Relaxed structures from a DFT study of interstitial O near the interface of SiO2 on the polar faces of Al0.25Ga0.75N

They can include metastable forms and reference structures, such as a clean host or a free molecule. Learned potentials proposed many of the starting structures, and made any amorphous part.

A periodic cell (Al20Ga59H6N75O74Si33, charge +1, net moment 1 μB), relaxed in r2SCAN:
267
Lattice="11.4786 0 0 -0.4415 11.4701 0 0.8757 -0.6175 24.9292" pbc="T T T"
N 8.506 7.161 0.475
N 2.28 8.813 0.596
N 4.63 11.031 0.59
N 9.41 4.133 0.681
N 6.248 4.87 0.744
N 3.3 5.688 0.744
N 0.167 6.42 0.718
N 5.431 7.913 0.699
N 7.794 10.299 0.843
N 1.886 0.38 0.866
N 10.379 1.107 0.928
N 7.231 1.878 0.866
N 4.14 2.664 0.945
N 1.039 3.367 0.851
N 10.771 9.549 0.87
Ga 3.753 0.824 1.331
Ga 8.039 5.385 1.256
Ga 1.917 6.965 1.347
Ga 10.298 7.69 1.252
Ga 7.24 8.49 1.323
Ga 4.126 9.283 1.282
Ga 6.805 0.064 1.368
Ga 9.019 2.371 1.413
Ga 2.794 3.937 1.443
Ga 11.154 4.669 1.357
Al 5.029 6.143 1.398
Al 1.037 10.067 1.399
Al 0.596 1.634 1.465
Ga 5.916 3.146 1.504
Al 9.487 10.837 1.458
N 8.044 5.435 3.24
N 10.283 7.707 3.223
N 4.116 9.21 3.25
N 6.781 0.072 3.308
N 3.732 0.836 3.293
N 0.634 1.628 3.325
N 11.177 4.674 3.293
N 5.015 6.202 3.289
N 1.978 6.992 3.298
N 7.168 8.468 3.264
N 1.103 9.977 3.266
N 9.449 10.781 3.323
N 8.983 2.389 3.351
N 5.918 3.19 3.412
N 2.817 3.978 3.369
Ga 1.957 0.329 3.918
Ga 10.332 1.111 3.947
Ga 9.397 4.194 3.936
Al 6.331 4.959 3.932
Al 3.275 5.725 3.935
Ga 0.162 6.462 3.906
Ga 8.523 7.204 3.909
Al 5.438 7.968 3.89
Al 2.39 8.744 3.922
Ga 10.775 9.486 3.901
Ga 7.667 10.259 3.936
Ga 4.583 11.011 3.944
Ga 7.22 1.86 3.979
Ga 4.133 2.639 3.962
Ga 1.037 3.42 3.963
N 1.947 0.336 5.847
N 6.336 4.963 5.822
N 3.244 5.744 5.826
N 5.425 8.016 5.792
N 2.415 8.728 5.833
N 10.781 9.503 5.834
N 10.329 1.104 5.874
N 7.201 1.829 5.909
N 4.124 2.639 5.894
N 1.002 3.435 5.887
N 9.451 4.205 5.877
N 0.192 6.441 5.866
N 8.533 7.235 5.855
N 7.631 10.3 5.884
N 4.608 10.999 5.898
Al 1.937 6.97 6.441
Al 6.776 0.079 6.498
Ga 3.71 0.834 6.5
Ga 0.623 1.618 6.496
Ga 8.991 2.39 6.47
Ga 5.909 3.179 6.501
Ga 2.789 3.949 6.471
Al 11.19 4.687 6.471
Ga 8.089 5.452 6.53
Ga 5.023 6.235 6.52
Ga 10.31 7.733 6.481
Ga 7.186 8.496 6.513
Al 4.153 9.245 6.471
Ga 1.064 10.024 6.477
Ga 9.439 10.774 6.468
N 1.939 6.953 8.334
N 6.772 0.102 8.387
N 3.682 0.881 8.446
N 0.66 1.575 8.431
N 8.99 2.381 8.384
N 2.818 3.915 8.4
N 11.192 4.663 8.35
N 10.289 7.766 8.419
N 4.19 9.226 8.377
N 1.078 10.09 8.433
N 9.452 10.764 8.398
N 5.876 3.224 8.45
N 8.046 5.438 8.478
N 5.071 6.241 8.507
N 7.146 8.475 8.471
Al 4.125 2.674 8.948
Ga 2.39 8.752 8.927
Ga 10.32 1.099 8.991
Ga 7.221 1.905 9.029
Ga 9.427 4.161 9.036
Ga 3.284 5.68 9.046
Ga 0.129 6.458 8.957
Ga 7.672 10.277 9.01
Ga 4.572 11.038 9.036
Al 1.966 0.365 9.062
Ga 1.041 3.39 9.054
Al 6.331 4.949 9.146
Ga 8.529 7.234 9.114
Ga 10.79 9.533 9.091
Al 5.434 8.003 9.162
N 4.091 2.732 10.78
N 10.314 1.119 10.893
N 9.444 4.103 10.946
N 0.164 6.489 10.876
N 2.373 8.682 10.855
N 7.707 10.289 10.922
N 1.999 0.388 11.008
N 7.268 1.915 10.973
N 1.003 3.312 10.997
N 3.214 5.723 11.029
N 8.552 7.24 11.048
N 4.54 11.023 11.021
N 6.324 4.938 11.106
N 10.841 9.577 11.086
Al 1.884 6.952 11.199
N 5.355 8.078 11.151
Ga 6.804 0.113 11.513
Ga 3.811 1.004 11.498
Ga 11.209 4.676 11.538
Ga 9.447 10.83 11.546
Al 0.564 1.543 11.574
Al 9.03 2.368 11.567
Ga 5.834 3.088 11.566
Ga 1.191 10.047 11.588
Ga 2.76 3.894 11.664
Ga 8.171 5.41 11.672
Ga 7.234 8.534 11.68
Al 3.954 9.334 11.654
Ga 4.981 6.219 11.816
Ga 10.341 7.739 11.754
O 5.107 1.997 13.009
O 2.655 9.743 13.093
O 11.731 0.98 13.198
H 2.812 3.799 13.183
O 6.957 -0.096 13.279
O 9.305 2.131 13.261
O 11.403 5.169 13.271
H 10.552 7.862 13.267
O 8.703 5.288 13.389
O 7.58 8.893 13.443
O 4.964 6.074 13.649
O 9.116 11.037 13.723
Si 10.308 1.092 13.966
Si 7.542 10.391 14.011
Si 10.094 5.265 14.195
Si 5.235 2.322 14.606
O 6.392 3.478 14.744
O 3.26 7.729 14.683
Si 2.99 9.311 14.67
O 4.378 10.099 14.854
Si 4.125 6.38 14.991
O 3.751 2.726 15.107
O 10.159 4.016 15.212
O 10.1 6.571 15.193
O 2.994 5.241 15.281
O 5.694 1.071 15.498
O 10.623 1.47 15.506
O 6.948 10.46 15.524
O 1.163 3.238 15.656
Si 5.415 10.965 15.745
Si 2.7 3.735 15.803
O 1.842 9.61 15.777
O 7.741 5.618 15.901
Si 11.076 2.971 15.996
Si 7.124 4.099 16.06
Si 8.933 6.696 16.286
O 5.023 6.594 16.368
O 8.6 8.29 16.507
O 10.832 9.764 16.564
O 8.142 3.032 16.733
O 5.919 4.268 17.141
Si 0.86 9.4 17.062
O 4.927 10.675 17.244
Si 9.414 9.446 17.312
O 2.999 3.694 17.376
O 10.645 3.112 17.565
O 8.54 10.78 17.612
Si 5.549 5.747 17.683
O 0.834 7.869 17.674
O 9.433 6.221 17.756
Si 9.09 3.002 18.061
O 1.361 10.437 18.24
O 6.868 6.271 18.527
Si 3.056 4.571 18.707
O 4.328 5.583 18.731
Si 5.389 -0.286 18.755
O 1.719 5.496 18.804
O 9.871 8.971 18.804
Si 8.464 0.103 18.945
O 8.957 1.624 18.874
Si 8.394 5.79 18.923
O 4.452 1.015 18.983
Si 1.247 7.026 19.016
O 6.881 0.107 19.143
O 8.573 4.183 19.059
O 2.593 7.838 19.456
O 4.468 9.844 19.566
Si 1.65 -0.445 19.76
O 3.233 3.434 19.84
O 2.12 1.076 20.001
Si 3.55 1.865 20.048
O 11.578 6.948 20.187
Si 3.256 9.062 20.219
Si 9.912 9.856 20.168
O 8.616 10.801 20.246
O 11.171 10.862 20.24
O 8.892 6.497 20.288
O 2.147 10.099 20.736
Si 10.186 7.136 21.017
O 9.999 8.72 21.295
O 4.374 1.861 21.438
O 3.761 8.087 21.538
O 5.818 -0.29 22.072
O 10.13 6.482 22.543
Si 5.259 1.131 22.555
O 3.903 8.835 22.665
O 5.369 4.176 23.241
O 6.115 8.609 23.15
O 6.446 1.91 23.349
O 11.481 4.266 23.271
O 1.674 7.257 23.259
O 10.216 1.89 23.378
O 8.793 4.087 23.375
O 2.771 4.645 23.363
O 7.405 6.231 23.392
O 1.554 0.813 23.479
Ga 6.041 10.389 23.544
O 4.678 6.588 23.583
O 8.677 8.31 23.554
O 10.36 10.301 23.62
O 7.786 10.882 23.558
O 4.135 0.62 23.698
Ga 7.034 3.683 23.725
Ga 1.216 5.516 23.707
Si 8.972 6.726 23.66
O 2.043 9.811 23.66
Si 10.219 3.436 23.794
Si 2.679 8.321 23.834
Ga 11.286 0.557 23.88
Si 4.214 5.038 23.874
Si 6.163 7.192 23.868
Si 2.734 -0.087 24.038
Si 8.882 9.828 24.004
H 8.075 1.233 24.77
H 1.949 2.747 24.755
H 11.586 9.05 24.781
H 5.103 2.085 24.86

A periodic cell (Al20Ga59H6N75O74Si33, charge +1, net moment 1 μB), relaxed in r2SCAN:
267
Lattice="11.4786 0 0 -0.4415 11.4701 0 0.8757 -0.6175 24.9292" pbc="T T T"
N 8.548 7.167 0.446
N 5.393 7.906 0.562
N 9.445 4.099 0.655
N 6.261 4.901 0.735
N 0.177 6.411 0.699
N 4.658 11.104 0.669
N 1.919 0.297 0.834
N 7.265 1.893 0.849
N 1.065 3.326 0.815
N 3.263 5.714 0.768
N 7.777 10.285 0.842
N 10.425 1.055 0.888
N 10.811 9.521 0.853
N 4.156 2.669 0.956
N 2.37 8.765 1.092
Ga 8.073 5.363 1.224
Ga 11.18 4.644 1.333
Ga 10.328 7.679 1.267
Ga 7.225 8.468 1.267
Ga 4.187 9.341 1.347
Ga 6.828 0.09 1.398
Ga 3.756 0.835 1.376
Al 0.641 1.578 1.426
Ga 9.072 2.338 1.385
Ga 2.805 3.924 1.443
Al 5.024 6.163 1.356
Ga 1.886 6.935 1.442
Al 1.053 10.033 1.438
Al 9.502 10.795 1.422
Ga 5.943 3.163 1.481
N 8.064 5.425 3.212
N 10.296 7.698 3.23
N 7.167 8.451 3.222
N 6.804 0.082 3.328
N 3.736 0.841 3.326
N 0.656 1.616 3.294
N 9.01 2.374 3.325
N 11.195 4.663 3.273
N 5.02 6.212 3.262
N 4.162 9.222 3.311
N 1.096 9.982 3.318
N 9.458 10.762 3.297
N 5.937 3.192 3.396
N 2.829 3.976 3.366
N 1.97 6.966 3.378
Ga 1.963 0.33 3.944
Ga 10.351 1.093 3.93
Ga 9.415 4.18 3.918
Al 6.344 4.963 3.91
Ga 0.155 6.442 3.938
Ga 8.527 7.196 3.893
Al 5.457 7.96 3.908
Al 2.403 8.744 3.938
Ga 10.775 9.479 3.919
Ga 7.678 10.248 3.923
Ga 7.245 1.87 3.977
Ga 4.153 2.644 3.966
Ga 1.049 3.406 3.954
Al 3.291 5.716 3.952
Ga 4.606 11.029 3.972
N 6.345 4.964 5.806
N 3.259 5.737 5.839
N 8.537 7.233 5.843
N 5.439 8.008 5.803
N 2.424 8.728 5.848
N 10.781 9.498 5.846
N 1.952 0.338 5.866
N 10.338 1.098 5.861
N 7.213 1.833 5.906
N 4.136 2.643 5.897
N 1.008 3.43 5.881
N 9.459 4.201 5.863
N 0.191 6.433 5.886
N 7.639 10.293 5.875
N 4.618 11.005 5.917
Al 1.944 6.966 6.444
Al 6.789 0.081 6.5
Ga 3.717 0.839 6.511
Ga 0.625 1.617 6.505
Ga 9.003 2.388 6.467
Ga 5.92 3.183 6.502
Ga 2.794 3.944 6.48
Al 11.194 4.677 6.478
Ga 8.097 5.449 6.524
Ga 5.035 6.23 6.53
Ga 10.309 7.729 6.491
Ga 7.197 8.493 6.519
Al 4.164 9.244 6.478
Ga 1.068 10.021 6.486
Ga 9.442 10.773 6.472
N 1.94 6.95 8.336
N 6.778 0.105 8.39
N 0.658 1.577 8.438
N 8.994 2.383 8.382
N 2.817 3.914 8.407
N 11.193 4.658 8.355
N 10.288 7.766 8.426
N 4.195 9.227 8.381
N 1.077 10.091 8.44
N 9.452 10.767 8.4
N 3.684 0.884 8.455
N 5.878 3.228 8.451
N 8.048 5.438 8.474
N 5.075 6.241 8.513
N 7.15 8.477 8.474
Ga 2.393 8.752 8.926
Ga 10.319 1.1 9
Ga 7.224 1.909 9.032
Al 4.128 2.677 8.955
Ga 9.427 4.162 9.042
Ga 0.129 6.456 8.96
Ga 7.675 10.279 9.02
Ga 4.576 11.04 9.039
Al 1.965 0.366 9.07
Ga 1.04 3.389 9.069
Ga 3.286 5.68 9.052
Ga 8.529 7.234 9.123
Ga 10.79 9.535 9.1
Al 6.333 4.951 9.154
Al 5.436 8.005 9.167
N 4.089 2.735 10.786
N 2.37 8.682 10.849
N 10.307 1.123 10.899
N 0.16 6.491 10.879
N 7.705 10.294 10.931
N 1.993 0.391 11.014
N 7.264 1.922 10.975
N 0.997 3.314 11.012
N 9.438 4.109 10.952
N 3.212 5.725 11.032
N 4.537 11.028 11.023
N 6.318 4.945 11.115
N 8.546 7.245 11.056
N 5.353 8.084 11.149
N 10.836 9.582 11.093
Al 1.882 6.955 11.197
Ga 6.801 0.12 11.516
Ga 3.805 1.006 11.499
Al 0.555 1.541 11.588
Al 9.025 2.373 11.575
Ga 5.831 3.094 11.579
Ga 11.202 4.681 11.552
Ga 1.19 10.046 11.596
Ga 9.443 10.835 11.564
Ga 2.758 3.898 11.673
Ga 8.165 5.416 11.681
Ga 7.227 8.541 11.691
Al 3.948 9.335 11.651
Ga 4.976 6.231 11.827
Ga 10.339 7.743 11.761
O 5.107 2.028 13.026
O 2.638 9.735 13.077
O 11.709 0.956 13.203
H 2.812 3.812 13.19
O 6.933 -0.072 13.283
O 9.303 2.141 13.267
O 11.379 5.194 13.28
H 10.543 7.873 13.273
O 8.681 5.296 13.399
O 7.543 8.909 13.455
O 4.945 6.147 13.661
O 9.079 11.047 13.754
Si 10.291 1.093 13.982
Si 7.495 10.405 14.031
Si 10.072 5.288 14.208
Si 5.222 2.359 14.624
Si 2.941 9.357 14.676
O 6.365 3.526 14.77
O 3.254 7.786 14.759
O 4.297 10.196 14.863
Si 4.118 6.426 15.018
O 3.732 2.755 15.114
O 10.146 4.039 15.223
O 10.067 6.599 15.199
O 2.984 5.279 15.267
O 5.696 1.121 15.523
O 10.62 1.493 15.512
O 6.869 10.461 15.533
O 1.153 3.273 15.66
O 1.736 9.68 15.709
Si 2.688 3.777 15.803
Si 5.353 11.009 15.779
O 7.72 5.64 15.92
Si 11.068 2.996 16.004
Si 7.106 4.125 16.091
Si 8.902 6.727 16.296
O 5.02 6.605 16.396
O 8.526 8.312 16.494
O 10.715 9.828 16.506
O 8.135 3.056 16.743
Si 0.75 9.475 16.994
O 5.92 4.291 17.191
Si 9.32 9.492 17.284
O 4.83 10.733 17.27
O 2.997 3.758 17.373
O 10.64 3.134 17.572
O 0.728 7.938 17.581
O 8.436 10.818 17.596
Si 5.548 5.774 17.725
O 9.418 6.271 17.767
Si 9.085 3.026 18.07
O 1.223 10.527 18.163
O 6.871 6.296 18.572
Si 3.014 4.652 18.695
O 1.697 5.608 18.729
Si 5.291 -0.2 18.78
O 4.319 5.62 18.766
O 9.785 9.016 18.773
Si 8.371 0.153 18.928
O 8.945 1.648 18.881
Si 8.407 5.821 18.95
Si 1.236 7.147 18.919
O 4.366 1.117 19.003
O 6.791 0.236 19.102
O 8.581 4.212 19.067
O 2.566 7.997 19.276
O 4.377 9.975 19.64
Si 1.519 -0.376 19.691
O 3.106 3.519 19.843
O 1.978 1.153 19.913
Si 3.398 1.939 20.027
O 11.609 7.092 20.139
Si 9.806 9.915 20.128
Si 3.162 9.126 20.241
O 8.477 10.81 20.226
O 11.031 10.957 20.17
O 8.959 6.49 20.32
O 1.987 10.157 20.664
Si 10.234 7.228 20.986
O 9.927 8.791 21.267
O 4.125 1.917 21.477
O 3.595 8.293 21.557
O 5.904 -0.04 22.032
Si 5.145 1.272 22.522
O 10.295 6.647 22.557
O 6.747 6.811 22.594
Si 2.958 8.055 22.988
O 1.6 7.242 23.104
O 11.422 4.305 23.232
O 7.725 5.907 23.186
O 1.632 0.234 23.303
O 10.478 1.815 23.336
O 6.169 2.231 23.327
O 5.431 4.747 23.319
O 5.494 8.901 23.311
O 8.788 3.787 23.354
O 2.709 4.622 23.378
Si 9.104 6.791 23.638
O 8.485 8.277 23.57
O 10.297 10.181 23.628
Ga 5.945 10.603 23.571
O 7.737 10.884 23.558
O 4.175 0.587 23.717
Ga 7.003 3.871 23.7
Ga 1.142 5.555 23.662
O 4.152 6.918 23.682
O 2.762 9.493 23.741
Ga 11.398 0.389 23.84
Si 10.266 3.339 23.765
Si 5.822 7.461 23.792
Si 4.066 5.173 23.942
Si 2.91 -0.374 24.004
Si 8.8 9.803 24.004
H 1.998 2.753 24.721
H 8.123 1.247 24.754
H 11.67 8.973 24.758
H 5.129 2.082 24.867

A periodic cell (Al20Ga59H6N75O74Si33), relaxed in r2SCAN:
267
Lattice="11.4786 0 0 -0.4415 11.4701 0 0.8757 -0.6175 24.9292" pbc="T T T"
N 8.534 7.176 0.482
N 4.633 11.023 0.613
N 9.405 4.147 0.682
N 6.242 4.882 0.74
N 3.281 5.736 0.738
N 0.172 6.463 0.704
N 5.427 7.918 0.67
N 1.886 0.383 0.826
N 7.798 10.314 0.842
N 10.383 1.129 0.933
N 7.232 1.894 0.858
N 1.05 3.397 0.85
N 2.338 8.823 0.881
N 10.778 9.576 0.858
N 4.142 2.67 0.96
Ga 8.033 5.402 1.237
Ga 6.804 0.077 1.346
Ga 3.754 0.819 1.308
Ga 11.158 4.702 1.322
Ga 10.31 7.721 1.252
Ga 7.237 8.496 1.295
Al 0.61 1.652 1.441
Ga 9.02 2.387 1.405
Ga 2.807 3.966 1.436
Al 5.024 6.167 1.374
Ga 1.909 6.966 1.387
Ga 4.192 9.291 1.367
Al 1.033 10.098 1.39
Al 9.491 10.854 1.441
Ga 5.917 3.161 1.5
N 8.048 5.448 3.237
N 10.294 7.723 3.23
N 6.792 0.087 3.304
N 3.739 0.842 3.291
N 0.647 1.64 3.311
N 8.989 2.402 3.349
N 11.182 4.691 3.277
N 5.019 6.216 3.286
N 1.978 6.993 3.345
N 7.176 8.477 3.255
N 4.154 9.222 3.33
N 1.11 9.991 3.272
N 9.458 10.792 3.316
N 5.924 3.199 3.413
N 2.825 3.993 3.371
Ga 1.966 0.341 3.911
Ga 10.342 1.123 3.928
Ga 4.137 2.645 3.948
Ga 1.042 3.435 3.944
Ga 9.405 4.209 3.92
Al 6.335 4.971 3.919
Al 3.284 5.736 3.942
Ga 0.164 6.471 3.912
Ga 8.53 7.217 3.896
Al 5.459 7.971 3.909
Al 2.403 8.755 3.932
Ga 10.784 9.5 3.898
Ga 7.674 10.269 3.919
Ga 7.228 1.87 3.97
Ga 4.599 11.031 3.954
N 1.954 0.346 5.847
N 6.344 4.969 5.818
N 3.255 5.75 5.838
N 5.441 8.015 5.811
N 2.42 8.738 5.848
N 10.787 9.511 5.837
N 10.337 1.112 5.865
N 7.209 1.837 5.907
N 4.13 2.646 5.89
N 1.007 3.444 5.879
N 9.458 4.213 5.871
N 0.195 6.447 5.877
N 8.541 7.243 5.853
N 7.638 10.306 5.88
N 4.617 11.013 5.912
Al 1.942 6.976 6.437
Al 6.786 0.088 6.495
Ga 3.716 0.843 6.496
Ga 0.629 1.627 6.485
Ga 8.999 2.398 6.457
Ga 5.915 3.185 6.49
Ga 2.794 3.953 6.464
Al 11.195 4.692 6.465
Ga 8.097 5.459 6.52
Ga 5.034 6.237 6.523
Ga 10.316 7.741 6.477
Ga 7.199 8.503 6.512
Al 4.164 9.252 6.466
Ga 1.07 10.034 6.474
Ga 9.445 10.784 6.458
N 11.198 4.665 8.348
N 1.944 6.956 8.336
N 6.78 0.107 8.389
N 3.687 0.887 8.447
N 0.665 1.579 8.427
N 8.995 2.385 8.378
N 5.881 3.228 8.447
N 2.823 3.916 8.398
N 10.294 7.771 8.421
N 4.199 9.23 8.377
N 1.083 10.097 8.435
N 9.457 10.77 8.394
N 8.052 5.442 8.474
N 5.078 6.243 8.512
N 7.154 8.479 8.474
Al 4.131 2.677 8.945
Ga 2.397 8.758 8.917
Ga 10.325 1.104 8.984
Ga 7.226 1.91 9.024
Ga 1.046 3.392 9.05
Ga 9.432 4.164 9.027
Ga 3.29 5.681 9.04
Ga 0.133 6.461 8.952
Ga 7.679 10.282 9.007
Ga 4.578 11.043 9.03
Al 1.972 0.371 9.06
Al 6.337 4.95 9.141
Ga 8.534 7.237 9.112
Ga 10.795 9.538 9.086
Al 5.44 8.006 9.158
N 4.097 2.733 10.779
N 2.377 8.684 10.847
N 10.317 1.121 10.888
N 9.448 4.103 10.938
N 0.168 6.488 10.876
N 7.713 10.29 10.922
N 2.005 0.392 11.008
N 7.271 1.917 10.973
N 1.006 3.312 10.995
N 3.218 5.722 11.024
N 4.546 11.025 11.016
N 6.328 4.935 11.104
N 8.556 7.239 11.05
N 5.359 8.078 11.149
N 10.845 9.578 11.085
Al 1.891 6.954 11.185
Ga 6.808 0.113 11.509
Ga 3.819 1.005 11.506
Ga 11.211 4.675 11.534
Ga 9.451 10.831 11.544
Al 0.566 1.543 11.573
Al 9.034 2.369 11.563
Ga 5.835 3.084 11.57
Al 3.958 9.335 11.646
Ga 1.198 10.049 11.58
Ga 2.763 3.895 11.661
Ga 8.174 5.407 11.665
Ga 7.237 8.535 11.678
Ga 4.984 6.216 11.81
Ga 10.348 7.74 11.752
O 5.087 1.972 13.011
O 2.667 9.746 13.08
O 11.728 0.97 13.194
H 2.814 3.798 13.179
O 6.955 -0.081 13.277
O 9.312 2.132 13.257
O 11.39 5.15 13.272
H 10.555 7.857 13.265
O 8.692 5.253 13.383
O 7.564 8.899 13.443
O 4.967 6.049 13.64
O 9.106 11.036 13.727
Si 10.306 1.086 13.965
Si 7.526 10.397 14.016
Si 10.081 5.245 14.195
Si 5.21 2.282 14.616
O 3.248 7.702 14.642
Si 2.977 9.287 14.655
O 6.379 3.426 14.751
O 4.37 10.056 14.872
Si 4.12 6.363 14.977
O 3.727 2.707 15.103
O 10.153 4.008 15.227
O 10.074 6.562 15.176
O 2.989 5.224 15.27
O 5.638 1.027 15.519
O 10.62 1.46 15.505
O 6.927 10.455 15.526
O 1.151 3.232 15.68
O 1.802 9.579 15.726
Si 2.692 3.725 15.813
Si 5.386 10.923 15.786
O 7.726 5.587 15.88
Si 11.064 2.958 16.014
Si 7.109 4.072 16.059
O 5.021 6.589 16.347
Si 8.91 6.672 16.276
O 8.555 8.259 16.502
O 10.793 9.703 16.533
O 8.125 3.011 16.741
Si 0.838 9.406 17.037
O 5.903 4.262 17.131
Si 9.38 9.415 17.302
O 4.912 10.597 17.279
O 3.008 3.697 17.378
O 10.621 3.076 17.579
O 8.511 10.754 17.611
Si 5.552 5.75 17.669
O 9.431 6.187 17.733
O 0.89 7.909 17.715
Si 9.064 2.974 18.077
O 1.303 10.54 18.121
O 6.88 6.265 18.5
Si 3.074 4.58 18.71
O 4.341 5.597 18.721
Si 5.337 -0.365 18.802
O 1.744 5.512 18.79
O 9.838 8.937 18.788
O 8.905 1.592 18.879
Si 8.401 5.784 18.919
Si 8.417 0.064 18.952
O 4.412 0.961 18.961
O 8.565 4.171 19.066
Si 1.289 7.045 19.057
O 6.836 0.062 19.155
O 2.592 7.824 19.607
O 4.403 9.806 19.645
Si 1.584 -0.371 19.651
O 3.283 3.44 19.833
O 2.065 1.148 19.919
Si 3.539 1.852 20.021
Si 9.896 9.853 20.136
O 11.088 10.938 20.098
O 11.567 6.907 20.163
O 8.563 10.746 20.244
O 8.894 6.515 20.268
Si 3.193 9.079 20.411
O 2.02 10.167 20.63
Si 10.2 7.137 21.007
O 10.064 8.733 21.269
O 4.37 1.807 21.403
O 3.531 8.508 21.884
O 5.7 -0.373 22.107
Si 5.268 1.108 22.542
O 10.135 6.464 22.516
O 1.341 7.395 23.118
Si 2.544 8.442 23.145
O 6.161 8.571 23.088
O 6.56 1.834 23.217
O 11.464 4.306 23.308
O 2.725 4.803 23.327
O 4.924 6.334 23.325
O 10.223 1.91 23.366
O 8.756 4.042 23.374
O 7.488 6.233 23.409
O 1.562 0.936 23.523
O 5.192 3.832 23.473
O 1.992 9.936 23.467
Ga 5.995 10.287 23.531
O 8.782 8.335 23.552
O 10.341 10.365 23.606
O 7.731 10.871 23.576
O 4.138 0.713 23.724
Ga 6.996 3.613 23.711
Ga 1.154 5.641 23.662
Si 9.018 6.755 23.661
Si 10.203 3.452 23.789
Si 6.195 7.182 23.796
Ga 11.301 0.597 23.88
Si 4.198 5.005 23.86
Si 2.736 -0.034 23.991
Si 8.874 9.86 23.994
O 3.604 8.169 24.396
H 8.07 1.239 24.761
H 1.957 2.763 24.754
H 11.62 9.046 24.764
H 5.051 2.129 24.874
